TiN [Fm-3m] (in tension along [210], other stresses relaxed) was studied in r2SCAN meta-GGA, where its interatomic distance of the most elongated Ti-N neighbor pair at 0% strain in tension equals 2.116 angstrom, its interatomic distance of the most elongated Ti-N neighbor pair at 1% strain in tension equals 2.130 angstrom, its interatomic distance of the most elongated Ti-N neighbor pair at 2.5% strain in tension equals 2.153 angstrom, its interatomic distance of the most elongated Ti-N neighbor pair at 5% strain in tension equals 2.192 angstrom, its interatomic distance of the most elongated Ti-N neighbor pair at 7.5% strain in tension equals 2.235 angstrom and its interatomic distance of the most elongated Ti-N neighbor pair at 10% strain in tension equals 2.280 angstrom.